DFT results

At the DFT-HSE06 level, tetragonal BeMnAl2O6 (No. 141) shows a volume of 8.9 Å³/atom.
According to DFT-r2SCAN, monoclinic CuZr2MoN4 (No. 5) has a volume of 12.3 Å³/atom.
According to r²SCAN+rVV10, monoclinic MnGeS3 (No. 11) has a volume of 19.6 Å³/atom.
According to r²SCAN+rVV10, SnIrS4 (P21/m) has a volume of 19.4 Å³/atom.
According to r²SCAN+rVV10, rhombohedral CoAu2Mo2Te5 (No. 166) has a volume of 24.4 Å³/atom.
At the r²SCAN+rVV10 level, Bi2ZrSnS6 (P21/m) shows a volume of 25.3 Å³/atom.
According to DFT-r2SCAN, monoclinic SrCu2F6 (No. 12) has a volume of 14.3 Å³/atom.
At the r²SCAN+U level, monoclinic SrMn(CO3)2 (No. 11) shows a volume of 11.5 Å³/atom.
At the DFT-r2SCAN level, rhombohedral Ti3Mo2N5 (No. 166) shows a volume of 9.7 Å³/atom.
At the HSE06+D3 level, NiZrSe5 (P21/m) shows a volume of 20.6 Å³/atom.
According to DFT-r2SCAN, tetragonal Ti3Rh2 (No. 123) has a volume of 15.1 Å³/atom.
At the DFT-r2SCAN level, orthorhombic TbTiVN4 (No. 62) shows a volume of 12.8 Å³/atom.